[rev-vdW-DF2//r2SCAN+rVV10] H-covered Ge(111), reaction GeCl4(g) + H* → GeCl3* + HCl(g) (exchange with a surface group; the two bonds swap partners) at a surface Ge atom, 1.25 nm² cell (remark: not checked against measurements): reaction energy with both reactants and products at infinite separation = -0.49 eV
[r2SCAN+rVV10//rev-vdW-DF2] reaction RhCl(PF3)2* + Si* → Rh(PF3)2* + SiCl* on the Rh(100) surface (remark: this method puts whole depositions too far uphill; a bond is so stretched that an adsorbate may be little more than its pieces; a ligand is bound by another atom than usual): reaction energy at infinite separation of the adsorbed species = -0.19 eV
[r2SCAN+rVV10//rev-vdW-DF2] ZrF4* + AlH3* → AlH3F* + ZrF3* on the Al-terminated (110) surface of D0₂₃ ZrAl3 (remark: this method puts whole depositions too far uphill): reaction energy at infinite separation of the adsorbed species = 1.03 eV
[r2SCAN+rVV10] clean Cu(111), reaction NMe2* → MeN=CH2* + H* (ligand's decomposition on a metal; following HNMe2 → NMe2* + H), periodic surface cell, 0.88 nm² (remark: not checked against measurements): reaction energy (negative = exothermic) = 0.17 eV
[optB88-vdW//rev-vdW-DF2] decomposition of surface-bound O3 to surface-bound O2 and O on Ru(0001) with 5.9 coadsorbed Cl atoms per nm², cell cross-section 1.02 nm^2 (remark: not checked against measurements; an adsorbed state may be short-lived; it may split as it lands): reaction energy at infinite separation of the adsorbed species = -2.88 eV
[RPBE//rev-vdW-DF2] elementary step CHCHCHC* → CHCHCC* + H* on the Al/Cu-terminated η2-CuAl(001) surface, with cell axes ordered b < c < a (remark: not checked against measurements): reaction energy at infinite separation of the adsorbed species = 0.67 eV
[RPBE//rev-vdW-DF2] reaction Hf(CpH)Cl* → HfCl* + CpH* on Hf/N-terminated HfN(100) (remark: this method puts whole depositions too far uphill): reaction energy at infinite separation of the adsorbed species = 1.26 eV
[rev-vdW-DF2] the reaction Al(CH2CHCH2)(C2H5)* → Al(CH2CHCH2)* + C2H5* on Al-terminated NiAl(100) (remark: this method puts whole depositions too far uphill): reaction energy at infinite separation of the adsorbed species = -0.17 eV